DFT results

r2SCAN shifted to the HSE06 gap run on ordered LiTe0.5S1.5 (#14) finished: n (λ = 589 nm, E at 17° to c) = 2.79, n (E ∥ b, λ = 589 nm) = 3.04, n (λ = 589 nm, E at 19° to a) = 3.64
r2SCAN+rVV10 shifted to the HSE06 gap run on C7H11Cl4N2Sb (#15) finished: n (λ = 589 nm, E at 18° to c) = 1.85, n (λ = 589 nm, E at 15° to a) = 1.93, n (E ∥ b, λ = 589 nm) = 2.05
r2SCAN shifted to the HSE06 gap run on triclinic Sn2P2O7 finished: n (λ = 589 nm, E at 36° to c) = 1.86, refractive index n at 17° from [010] (λ = 589 nm) = 1.88, n (λ = 589 nm, E at 54° to c) = 1.92
r2SCAN+rVV10 shifted to the HSE06 gap run on CsBCl3 (Pnnm) finished: refractive index along the a axis at 589 nm = 1.70, n (E ∥ b, λ = 589 nm) = 1.73, refractive index along the c axis at 589 nm = 1.75
r2SCAN+rVV10 shifted to the HSE06 gap run on Sc2PuCl6 (#12) finished: n (E ∥ b, λ = 589 nm) = 0.74, n (λ = 589 nm, E at 54° to a) = 2.15, n (λ = 589 nm, E at 33° to c) = 1.97
r2SCAN+U+rVV10 shifted to the HSE06 gap run on VF4 (#14) finished: n (λ = 589 nm, E at 6° to c) = 1.60, n (E ∥ b, λ = 589 nm) = 1.65, refractive index at 589 nm nearly normal to the bc plane = 1.88
r2SCAN shifted to the HSE06 gap run on NaRuO4 (#88) finished: refractive index at 589 nm (E ⊥ c) = 2.31, refractive index along the c axis at 589 nm = 2.90
r2SCAN+U shifted to the HSE06 gap run on BaAgCoF6 (#1) finished: n (λ = 589 nm, E at 26° to a) = 1.65, n (λ = 589 nm, E at 48° to c) = 1.68, refractive index n at 32° from [010] (λ = 589 nm) = 1.73
r2SCAN shifted to the HSE06 gap+SOC run on BaSr2Bi2 (#164) finished: refractive index at 589 nm (E ⊥ c) = 3.38, refractive index along the c axis at 589 nm = 3.98
r2SCAN+rVV10 shifted to the HSE06 gap run on Ac2Te2S (#36) finished: refractive index along the a axis at 589 nm = 2.87, n (E ∥ b, λ = 589 nm) = 2.81, refractive index along the c axis at 589 nm = 2.90
r2SCAN shifted to the HSE06 gap+SOC run on Ba2PoF2 (#139) finished: refractive index at 589 nm (E ⊥ c) = 2.42, refractive index along the c axis at 589 nm = 2.19
r2SCAN shifted to the HSE06 gap run on NaCa2ReO6 (#14) finished: n (λ = 589 nm, E at 8° to c) = 2.21, n (E ∥ b, λ = 589 nm) = 2.26, refractive index at 589 nm nearly normal to the bc plane = 2.26
r2SCAN shifted to the HSE06 gap run on ordered Sn0.5Ge0.25Si0.25 (#122) finished: refractive index at 589 nm (E ⊥ c) = 4.81, refractive index along the c axis at 589 nm = 4.65
r2SCAN shifted to the HSE06 gap run on CaYO(BO3) (Pnma) finished: refractive index along the a axis at 589 nm = 1.76, n (E ∥ b, λ = 589 nm) = 1.74, refractive index along the c axis at 589 nm = 1.77
r2SCAN+rVV10 shifted to the HSE06 gap run on ordered In0.5Ga0.5Cl2 (#62) finished: refractive index along the a axis at 589 nm = 1.93, n (E ∥ b, λ = 589 nm) = 1.89, refractive index along the c axis at 589 nm = 1.91
r2SCAN+rVV10 shifted to the HSE06 gap run on ZrSnS3 (Pnma) finished: refractive index along the a axis at 589 nm = 3.42, n (E ∥ b, λ = 589 nm) = 3.51, refractive index along the c axis at 589 nm = 3.42
r2SCAN+rVV10 shifted to the HSE06 gap run on MgHgSe2 (I-42d) finished: refractive index at 589 nm (E ⊥ c) = 2.83, refractive index along the c axis at 589 nm = 2.79
r2SCAN shifted to the HSE06 gap run on NaGeO(AsO4) (C2/c) finished: refractive index along the a axis at 589 nm = 1.79, n (E ∥ b, λ = 589 nm) = 1.82, refractive index along c* at a wavelength of 589 nm = 1.84
r2SCAN+rVV10 shifted to the HSE06 gap run on C6H12N2O7P2 (#2) finished: refractive index n at 34° from [010] (λ = 589 nm) = 1.55, n (λ = 589 nm, E at 41° to a) = 1.72, n (λ = 589 nm, E at 36° to c) = 1.75
r2SCAN shifted to the HSE06 gap run on SrBiTaO6 (#163) finished: refractive index at 589 nm (E ⊥ c) = 2.21, refractive index along the c axis at 589 nm = 1.95
r2SCAN+rVV10 shifted to the HSE06 gap run on Bi4Te3Se3 (Cm) finished: index of refraction for 589 nm light polarized perpendicular to the bc-plane = 5.73, n (E ∥ b, λ = 589 nm) = 6.72, refractive index along the c axis at 589 nm = 6.73
r2SCAN shifted to the HSE06 gap run on MnGa2TeS3 (#1) finished: n (λ = 589 nm, E at 23° to c) = 2.59, n (λ = 589 nm, E at 33° to a) = 2.60, refractive index n at 47° from [010] (λ = 589 nm) = 2.65
r2SCAN+U shifted to the HSE06 gap run on Ag3MnO4 (#15) finished: n (E ∥ b, λ = 589 nm) = 2.82, n (λ = 589 nm, E at 14° to a) = 2.86, n (λ = 589 nm, E at 42° to c) = 3.05
r2SCAN+rVV10 shifted to the HSE06 gap run on SiPF (#156) finished: refractive index at 589 nm (E ⊥ c) = 2.55, refractive index along the c axis at 589 nm = 1.88